{"compound": "AgAuO", "space_group": "Cmme", "method": "AM05", "remark": "doubtful: it relaxed to a cell whose proportions differ from the given one's by over 8%", "ΔHf [eV/atom]": 0.04}
{"compound": "ordered Ta0.5Nb0.5WMo", "space_group": "Aem2", "system": "m/n superlattice, m = 2, n = 2", "method": "r2SCAN+rVV10", "remark": "doubtful: it includes the strain energy of another functional's geometry", "ΔHf [eV/atom]": -0.05}
{"compound": "K2AgAs", "space_group": "Cmcm", "method": "PET-OMAD-S (machine-learned potential)", "ΔHf [eV/atom]": -0.37}
{"compound": "cubic Laves phase SrPd2", "space_group": "Fd-3m", "method": "vdW-DF2", "remark": "doubtful: it includes the strain energy of another functional's geometry", "ΔHf [eV/atom]": -0.78}